First-principles data

Compound & System & Theory & Average distance between the defect B atom and 2 neighboring N atoms [angstrom] & Average distance between the defect Be atom and 2 neighboring N atoms [angstrom] \\
\hline
wurtzite AlN & complex of substitutional B on the Al site and substitutional Be on the Al site, charge -1, C1 symmetry & HSE06 at r2SCAN's lattice & 1.643 & 1.794 \\